DFT results

formula & symmetry & theory & remark & result \\
\hline
triclinic VCrO$_{3}$ & P1 & r2SCAN+U & - & electrons per atom (filled shells, Cr 3d) 4.1; band centre from the valence band top (filled shells, Cr 3d) -3.18 eV; electrons per atom (filled shells, V 3d) 3.1; band centre from the valence band top (filled shells, V 3d) -2.48 eV; electrons per atom (filled shells, O 2p) 5.0; band centre from the valence band top (filled shells, O 2p) -4.64 eV \\
monoclinic Tm$_{2}$PrTl$_{3}$Se$_{6}$ & C2/m & r2SCAN+rVV10 & 4f levels left out & energy above hull 6 meV/atom; density 7.54 g/cm³; formation energy with spin-orbit coupling -1.550 eV/atom \\
ZrGeMoO6 & P42nm & r2SCAN+U shifted to the HSE06 gap & - & calculated onset above band gap 0.10 eV; onset of direct absorption at 10 per μm 3.63 eV; direct absorption at 589 nm 1.4 per μm; efficiency of an ideal solar cell 0.5 μm thick by direct absorption 14.4 % \\
rhombohedral Nd7NiBr12 & R-3 & r2SCAN+rVV10 & - & nearest neighbours (Nd–Ni) 2.72 Å; nearest neighbours (Nd–Br) 2.96 Å \\